Computed values

Within r2SCAN+rVV10, hexagonal Sb2Te (No. 164) (wavelength: 633, thickness: 10) is found to have a solar absorptance αs (flat surface) of 31 %, a T_vis (daylight, 10 nm thick film) of 9 %, a width of the hyperbolic energy window of 0.00 eV, a reflectance contrast between polarisations at 633 nm of 1 points, an average 400–700 nm optical absorption per particle volume for a small spherical nanoparticle in water of 7.2 μm² per μm³ and an average 700–1350 nm optical absorption per particle volume for a small spherical nanoparticle in water of 1.9 μm² per μm³.
PdCrO2 (No. 166) was studied in DFT-r2SCAN, where its solar absorptance αs (flat surface) equals 62 %, its T_vis (daylight, 10 nm thick film) equals 57 %, its −Re(ε)/Im(ε) at a wavelength of 633 nm equals 0.00, its reflectivity R(λ = 633 nm) equals 24 %, its average interband ε2 from 800 to 2500 nm equals 4.7 and its average 700–1350 nm optical absorption per particle volume for a small spherical nanoparticle in water equals 13.0 μm² per μm³.
Within DFT-r2SCAN, orthorhombic Ti3Sn is found to have a solar absorptance αs (flat surface) of 45 %, a T_vis (daylight, 10 nm thick film) of 25 %, a −Re(ε)/Im(ε) at a wavelength of 633 nm of 0.00, a reflectivity R(λ = 633 nm) of 50 %, an average interband ε2 from 800 to 2500 nm of 39.3 and an average 700–1350 nm optical absorption per particle volume for a small spherical nanoparticle in water of 5.2 μm² per μm³.
CoPbGe (No. 216) was studied in DFT-r2SCAN, where its solar absorptance αs (flat surface) equals 39 %, its T_vis (daylight, 200 nm thick film) equals 0.00 %, its −Re(ε)/Im(ε) at a wavelength of 555 nm equals 0.09 and its reflectivity R(λ = 555 nm) equals 56 %.